Simulation summary

tetragonal GeO2, Tc replacing Ge, charge 0, spin 3/2, about D2h symmetry, nucleus: Ge with 6 O at 1.86 to 1.92 Å, 2.92 Å from the atom with the most spin, mean of 2 alike by r2SCAN on HSE06 geometries → nuclear quadrupole coupling constant C_Q of ⁷³Ge -19.6 MHz, Voronoi spin population of the atom 0.011 electrons